First-principles data

crystal & space group & case & functional & remark & result \\
\hline
monoclinic W$_3$Ag & P2/m & +3% biaxial (010) strain at constant perpendicular cell length & PBE & - & DOS within ~0.2 eV of E$_F$ 0.735 states/eV per atom; energy difference ΔE with respect to the unstrained lattice 46.03 meV per atom; mean in-plane stress (negative in compression) 13.92 GPa \\
tetragonal Sn$_3$Ge$_2$ & P4/mbm & - & PBEsol & doubtful & DOS within ~0.2 eV of E$_F$ 0.524 states/eV per atom \\
PbZnSiS4 & R3m & at 1.5 GPa & PBE+D3(BJ) & - & DOS within ~0.2 eV of E$_F$ 0.268 states/eV per atom \\
tetragonal Sr$_2$TiNbO$_6$ & P4/mmm & - & PBEsol & - & DOS within ~0.2 eV of E$_F$ 0.197 states/eV per atom \\